Within hybrid DFT (HSE06), ordered Mg0.25Cd0.75Se in C2/m is found to have a calculated smallest direct gap of 0.892 eV. Within hybrid DFT (HSE06), V3C2N in Immm (+1.5% biaxial strain in the (001) plane, other dimensions held) (remark: without LO-TO splitting) is found to have a maximum zone-center phonon frequency (no LO-TO splitting) of 695 cm⁻¹. Zr4CN3 in R-3m (at 9 GPa) was studied in hybrid DFT (HSE06), where its electronic DOS in a window of about ±0.2 eV centered on the Fermi energy equals 0.247 states/eV per atom. Within DFT-PBEsol, Ga5N2As3 in R3m (under 3 GPa) is found to have a lowest optical-branch frequency at the BZ center (negative for an imaginary mode) of 42.25 cm⁻¹.